Computed values

gaseous TaI4, name: tantalum tetraiodide | ωB97X-D3(BJ) | Ta–I distance (center to ligand): 2.589 Å | minimum I-Ta-I angle: 107 ° | maximum I–Ta–I valence angle: 114 °
Ge–Si oxidation reaction between HO₂⁻ and the GeH₂(OH)–SiH₃ molecular cluster model of SiGe in aqueous solution, 3 further explicit waters, etchant at 1 mol/L, multistep oxidation | ωB97M-V/SMD//B3LYP-D4 (remark: this method missed its lab check) | E_elec(RC) rel. to isolated reactants: -36.7 kJ/mol | E_el(TS1) − E_el(separated reactants) for Si–O bond formation with H transfer: -24.1 kJ/mol | electronic energy of the intermediate relative to the separated reactants (with the bond whole): -52.5 kJ/mol | electronic energy of the second transition state relative to the separated reactants (Ge-O forms, Ge-Si breaks and O-O breaks): -27.4 kJ/mol | electronic energy ΔE of the product complex referenced to the free reactants: -514.1 kJ/mol
alpha-cristobalite SiO₂(101) with 4.9 surface hydroxyls per nm² present as single silanols, reaction O-H* + Ru(EtCp)2 → O-Ru(EtCp)* + EtCpH (Ru(EtCp)2 = bis(ethylcyclopentadienyl)ruthenium) at a full inhibitor layer of (dimethylamino)trimethylsilane (bound by SiMe3(NMe2) + H* → SiC3H9* + C2H7N; 2.5 per nm²), less one molecule per cell,, 1.63 nm² cell | HSE06-D3(BJ)//r2SCAN+rVV10 (remark: not checked against measurements) | energy of the adsorbed products relative to the separated reactants: 0.87 eV
oxygen vacancy (V_O) close to the interface between amorphous HfO₂ and amorphous Al₂O₃, 0.9 Å into the amorphous HfO2 from interface 1, total charge 0, reaction: among the atoms of the O vacancy + H2, a step that breaks Hf-H, Hf-H and Al-H and forms Hf-H, Hf-H and Al-H | r2SCAN+rVV10 (remark: one path at one site in one model; a more direct path may be much lower; not checked against measurements) | energy barrier from the initial state to the transition state: 1.79 eV | E_TS − E_FS: 1.79 eV
cyclo[CH₂CH₂CH₂CH₂CH₂CH₂CHCH](ads) on IrAl(110), Al/Ir-terminated | r2SCAN+rVV10//rev-vdW-DF2 (remark: the same calculation in rev-vdW-DF2 missed its lab check) | E_ad (negative = bound): -1.86 eV | ΔE_f [CH₄(g)/H₂(g) reference]: 5.87 eV
amorphous InGaZnO₄ with a low mass density of 4.75 g cm⁻³, Zn atom (bonded to 4 O; 3.88 Å from the defect) at interstitial H (charge +1; as a hydroxyl; nearest metals Ga at 2.2 Å, Zn at 2.3 Å, Zn at 2.4 Å, In at 3.1 Å and Ga at 3.1 Å) | r²SCAN (remark: not checked against measurements; a learned potential made the glass; includes a lasting rearrangement of the glass; without the cell's charged background, about 0.2 eV higher per unit of positive charge; with the core hole its sign may differ) | initial-state Zn 1s core-level shift (CLS) from the mean Zn binding energy in the defect-free film: 0.17 eV | initial-state Zn 1s core-level binding energy shift relative to the same atom in the defect-free structure: 0.05 eV
Te on S's site in free-standing monolayer 1T-PtS2 | HSE (remark: a hybrid suits the metal reservoir poorly; a lower bound, as the guest's own compounds aren't counted; not checked against measurements) | ΔH_f(q = 0), Pt-rich, Te referenced to its elemental solid: -0.48 eV | ΔH_f(q = 0), S-rich, Te referenced to its elemental solid: 0.24 eV
excess Cu atom in BPSG with B:P:Si = 3:2:14, charge +1, mean over cells' lowest sites | r²SCAN (remark: the glass is a bond-switching model) | net Bader charge of Cu: 0.74 e | total spin magnetic moment: 0 μ_B
gaseous Zr(NMe2)4(AsH3) | PBE0-D3(BJ) | μ: 0.17 D | ε_HOMO: -5.74 eV | theoretical ΔE_HOMO-LUMO: 5.34 eV | zero-point vibrational energy (ZPVE): 912.7 kJ/mol | standard-state entropy at 298 K: 722 J/(mol K) | harmonic IR peak position of the most intense band: 984 cm-1
zircon-type HfSiO₄, vacancy-assisted diffusion of substitutional F on O sites, path: the lowest for long-range travel, charge +1 | r²SCAN (remark: a rival form or path lies close; not checked against measurements) | migration energy E_m at ΔV/V_0 = -1.5% (hydrostatic): 4.148 eV | migration energy E_m at ΔV/V_0 = +1.5% (hydrostatic): 4.141 eV | E_m at -2% biaxial (001) in-plane strain: 4.101 eV | E_m at +2% biaxial (001) in-plane strain: 4.040 eV | diffusion barrier for the most favourable orientation under uniaxial [100] loading, strain -1%: 4.175 eV | diffusion barrier for the most favourable orientation under uniaxial [100] loading, strain +1%: 4.151 eV
clean Cu(111) surface, reaction AlMe3 → C3H8Al* + H* (by C-H scission; AlMe3 = trimethylaluminium) at a full inhibitor layer of butanethiol (bound by BuSH → C4H9S* + ½ H2; 6.1 per nm²), less one molecule per cell,, 1.48 nm² cell | r2SCAN+rVV10 (remark: an unconfirmed saddle) | length of the reacting C–H bond in the transition-state structure: 1.59 Å | length of the reacting H–Cu bond in the transition-state structure: 1.73 Å | length of the reacting C–Cu bond in the transition-state structure: 2.30 Å
MoO(NH₂)Cl₂* dissociation to MoOCl₂* + NH₂* on β-Mo₂N(001) (Mo/N termination) | r2SCAN+rVV10//rev-vdW-DF2 (remark: the same calculation in rev-vdW-DF2 missed its lab check) | reaction barrier measured from the adsorbed reactant: 1.29 eV
hydroxylated anatase TiO2(001), with 4.7 terminal OH per nm², C atom (in C5H16NSi, which has no bond to the surface; bonded to 3 H and N; one of 2 alike) of reacted SiMe3(NMe2) (turned into C5H16NSi (with H from the slab, with no bond to the surface)), coverage 0.78 per nm² | PBEsol ΔSCF on r2SCAN+rVV10 geometries (remark: its lab check passed, but had no case like this; the real surface's full reconstruction is left out; other products may be lower) | E_B(C 1s) (adsorbate-free surface E_vac = 0, calibrated to one experimental line): 292.02 eV
Ge(100)-(2×1), with one H on each dimer atom, SiH2Cl2 adsorbed, 1.28 nm² cell, gas at 10 Pa | transition-state theory on r2SCAN+rVV10 (remark: not checked against measurements) | log10 θ_eq of the intact molecule at 250 °C, neglecting reactions: -9.5
β-Si3N4(0001) with 6.0 F and 6.0 NH per nm², O atom (in C4H12HfO4; bonded to C and Hf, and to Si of the surface) of reacted Hf(OMe)4 (turned into C4H12FHfO4 (with F from the slab, on Si)), coverage 0.67 per nm² | r2SCAN on r2SCAN+rVV10 geometries (remark: other products may be lower) | Bader charge on O in the ground state: -1.39 e | q_Bader(O) with the core hole (hole charge included): -0.81 e | Bader electrons gained by the adsorbate upon core-hole creation (overestimates the charge transfer): 0.17
gas-phase ligand exchange Ir(EtCp)(chd) + Al(CH3)3 → Ir(CH3)(chd) + Al(EtCp)(CH3)2, chd: 1,3-cyclohexadiene | ωB97X-D3(BJ) | ΔS_rxn at 298 K and 1 bar: 21.5 J/(mol K) | zero-point energy difference (products minus reactants): -1.2 kJ/mol